amorphous SiO2 slab bearing 4.1 OH per square nanometer of surface, band of the Si-O stretch of OH bonded to Si (mixed with the bend of OH bonded to Si; motion of the slab's own bonds; one mode per cell) at the reacting site after the step O-H* + (O)2MoCl3* → (O)3MoCl2* + HCl (earlier: MoCl5 binds at O-H and loses Cl as HCl, then the grafted group loses Cl as HCl to another O-H), 1.5 nm² cell / rev-vdW-DF2 (remark: one small patch, and a learned potential made the glass; the product may have lower forms) / average length of the stretching bonds: 1.625 Å